1. AlKTe2 (space group Pna2_1): HSEsol formation energy -0.87 eV/atom
2. BeMgK4Si4O12 (space group I-4): r²SCAN formation energy -2.75 eV/atom
3. Ta3MnNi2Si3 (space group Amm2): r²SCAN formation energy -0.60 eV/atom
4. CrBa2KTe5 (space group Cmcm): r²SCAN+rVV10 formation energy -1.27 eV/atom
5. PdICl (space group P3m1): r²SCAN+rVV10 formation energy -0.44 eV/atom
6. AlMn3Hf2 (space group P6_3/mmc): r²SCAN formation energy -0.29 eV/atom
7. Mg3Na3As2P (space group P4/nmm): r²SCAN formation energy -0.78 eV/atom
8. HgCu4Ca3Ba2O10 (space group P4/mmm): r²SCAN formation energy -1.93 eV/atom
9. SrGd2Fe2O7 (space group P42/mnm): HSE06 formation energy -2.74 eV/atom
10. ZnNiFe2Mn2 (space group P4/nmm): r²SCAN formation energy -0.08 eV/atom
11. ReTa3Te2 (space group P4mm): r²SCAN+rVV10 formation energy -0.18 eV/atom
12. RbCd3InO5 (space group P2/m): r²SCAN formation energy -1.43 eV/atom
13. lutetium orthotantalate (space group Pnna): r²SCANh formation energy -3.54 eV/atom
14. YCaNaF6 (space group P3): HSE06 formation energy -3.93 eV/atom
15. Fe3MnY4O12 (space group P2_1/c): HSE06 formation energy -2.77 eV/atom
16. barium zirconium selenide (space group Cmcm): r²SCAN+rVV10 formation energy -1.93 eV/atom